CaO (No. 194), (0001) biaxial strain, ε = +0.75%
functional: r2SCAN meta-GGA
static relative permittivity: 13.2
experimental value: unstrained CaO (NaCl type, Fm-3m): static permittivity 12

MgSbSeSI (No. 12)
functional: r2SCAN meta-GGA
static relative permittivity: 27.0

SrZn2F6 (No. 162)
functional: r2SCAN meta-GGA
static relative permittivity: 7.5

K5AuBr4 (No. 12), keeping the K5AuCl4 lattice
functional: DFT (PBEsol)
static relative permittivity: 4.8

YAlO3 (No. 74)
functional: DFT (PBEsol)
static relative permittivity: 23.7
experimental value: YAlO3 (Pnma): static permittivity 16 (300 K, at 10 GHz)

BeCdSeTe (No. 25)
functional: SG4
remark: doubtful
static relative permittivity: 10.8

ThOHCl (No. 166)
functional: r²SCAN+D4
static relative permittivity: 11.0

Sc2In3YN6 (No. 12)
functional: DFT (PBEsol)
static relative permittivity: 46.4

TiO2 (C2/m)
functional: r2SCAN meta-GGA
static relative permittivity: 53.2
experimental value: TiO2 (tetragonal): static permittivity 100 (at 1 MHz)

Rb2Li2MgZnSe4 (C222)
functional: r²SCAN+D3(BJ)-ATM
static relative permittivity: 8.5

ScWN3 (No. 40)
functional: DFT (PBEsol)
static relative permittivity: 28.7

KSnS3 (P-1)
functional: DFT (PBEsol)
static relative permittivity: 11.0

NaAlH4 (No. 63), keeping the NaGaH4 lattice
functional: DFT (PBEsol)
static relative permittivity: 6.8

BeMgSi2P4 (No. 82)
functional: DFT (PBEsol)
remark: doubtful
static relative permittivity: 11.4

Li2BaSiS4 (No. 121), keeping the Li2RaSiS4 lattice
functional: r2SCAN meta-GGA
static relative permittivity: 9.1

BaSr2CaSe4 (No. 65), (010) plane strained biaxially by +1.5%, remaining dimensions unchanged
functional: DFT (PBEsol)
static relative permittivity: 13.0